First-principles data

- BaMg$_{5}$P$_{4}$ (P$\bar{3}$m1, trigonal), +1.5% uniaxial strain along [1-100]: r2SCAN energy relative to the unstrained structure 1.068 meV/atom, uniaxial stress σ (positive in tension) 1.020 GPa
- A15 V$_{3}$Au (Pm$\bar{3}$n, cubic), +2.4% biaxial strain in the (001) plane: HSE06 (remark: without LO-TO splitting) highest phonon wavenumber at q = 0 (without LO–TO splitting) 271 cm-1